Computed values

compound & space group & method & bulk modulus [GPa] \\
\hline
AgGaSe$_3$Zn & Cm, #8 & DFT (r2SCAN) & 60 \\
Ba7Hg31 & P-6m2 & DFT (r2SCAN) & 33 \\
NiSn$_2$ & Pnnm, #58 & DFT (r2SCAN) & 77 \\
Bi3Nb12WO36 & P1 & DFT (r2SCAN) & 82 \\
defect chalcopyrite ZnGa2S4 & I-4 & DFT (r2SCAN) & 51 \\
GeMn$_2$Se$_4$ olivine & - & r2SCAN+rVV10 & 54 \\
La5Sn2Te2 & Cmce & DFT (r2SCAN) & 50 \\
CaMg$_8$Te$_{12}$Zn$_3$ & P1, #1 & r2SCAN+rVV10 & 40 \\
CeGeNNi$_2$ & Cmcm, #63 & DFT (r2SCAN) & 168 \\
Mo$_3$O$_{12}$Y$_2$ & Pba2, #32 & DFT (r2SCAN) & 47 \\
Ag$_3$PTe$_4$ & Pmn2$_1$, #31 & r2SCAN+rVV10 & 41 \\
B$_6$C$_2$La$_3$N & C2/m, #12 & DFT (r2SCAN) & 146 \\
FeIr$_2$Th & P4/mmm, #123 & DFT (r2SCAN) & 171 \\
Rh$_7$Sb$_6$Y$_4$ & Im-3m, #229 & DFT (r2SCAN) & 131 \\
H$_3$ISr$_2$ & P-3m1, #164 & DFT (r2SCAN) & 35 \\
Cr$_2$Te$_4$V & C2/m, #12 & DFT (r2SCAN) & 52 \\
Mn3Co4Ge & R-3m & DFT (r2SCAN) & 208 \\
IrNiPr$_2$ & P2$_1$/m, #11 & DFT (r2SCAN) & 77 \\
Mg$_6$Sn$_2$Sr & P4/mmm, #123 & DFT (r2SCAN) & 41 \\
RbPt2Se3 & R-3m & r2SCAN+rVV10 & 34 \\
N$_8$WZr$_7$ & Fm-3m, #225 & r2SCAN+rVV10 & 280 \\
antiperovskite NNd$_3$Sn & Pm-3m, #221 & DFT (r2SCAN) & 85 \\
As$_3$InSr$_3$ & Cmce, #64 & DFT (r2SCAN) & 43 \\
GeSiO4 & Cmmm & DFT (r2SCAN) & 283 \\